- K2BrClF2 (Cmcm): HSE theoretical band gap 4.55 eV
- CdInAlTe4 (I-4): HSE theoretical band gap 2.12 eV
- Ca2MgWO6 (calcium magnesium tungstate) (R-3): HSE theoretical band gap 4.88 eV
- ZrTiSe4 (Imma): HSE theoretical band gap 0.00 eV
- PrHF2 (I4/mmm): r²SCAN (remark: 4f levels left out) theoretical band gap 3.10 eV
- TiNbO4(OH) (Pnma): HSE theoretical band gap 4.63 eV
- LiSr3TaO6 (R-3c): r²SCAN theoretical band gap 4.35 eV
- Bi2GeTe4 (R-3m): HSE theoretical band gap 1.00 eV [experimental value: band gap = 0.23 eV]
- InGa3AsP3 (Cm): HSE theoretical band gap 1.55 eV
- InCl (P63mc): GW (G0W0@r2SCAN) theoretical band gap 3.62 eV
- Cu3TeS2 (P3m1): r²SCAN theoretical band gap 0.00 eV
- cubic perovskite caesium lead iodide: DD-r2SCANH with spin-orbit coupling theoretical band gap 0.90 eV
- SrGa2Se4 (strontium selenogallate) (I422): r2SCAN+rVV10 theoretical band gap 2.17 eV
- NaGeNbO5 (P21/c): r2SCAN+rVV10 theoretical band gap 3.77 eV
- Nb2CBr2 (R-3m): r2SCAN+rVV10 theoretical band gap 0.00 eV
- Ge2ICl3 (Cm): evGW0 theoretical band gap 2.66 eV